Calculations on LuCo4Ga (F-43m) with mBEEF yield a theoretical band gap Eg of 0.00 eV.